[HSE12] BaZnCl4 [Pbcn], (001) surface, 6.8 Å film (remark: doubtful: it includes the strain energy of another functional's geometry): surface formation energy = 0.13 J/m2